Calculated properties

| Compound | System | Theory | Remark | Result |
|---|---|---|---|---|
| the reactant complex of the gas-phase ligand exchange Rh(Me-amd)(CO)2 + AlCl3 → RhCl(CO)2 + Al(Me-amd)Cl2 | singlet; Me-amd: N,N'-dimethylacetamidinate | ωB97X-D3(BJ) | - | entropy relative to the separated reactants at 298 K and 1 bar -187.7 J/(mol K); overall charge on the first reactant's atoms by Hirshfeld (stockholder) partitioning 0.38 e |
| bare α-quartz SiO₂(0001), closed by siloxane bridges | Hf atom (in Cl3Hf; bonded to 3 Cl, and to 3 O of the surface) of the adsorbed product of the step HfCl4 → HfCl3* + Cl*, 0.70 nm⁻² coverage | r²SCAN on r²SCAN+rVV10 geometries | the product may have lower forms | ground-state q_Bader(Hf) 2.45 e; Bader charge on core-ionised Hf, counting the hole's positive charge 2.50 e; change in adsorbate Bader electron population from the ground state to the core-hole state (overestimates electron transfer) 0.27 |